Computed values

Q: What does PET-MAD-S 1.6 (machine-learned potential) give for W2Ti2CuAl3 (space group P4mm, No. 99)?
A: The mean atomic volume is 15.1 Å³ per atom.

Q: What does DFT-PBEsol give for PbSn4Se5 (space group C2/m, No. 12)?
A: The formation energy per atom is -0.47 eV/atom.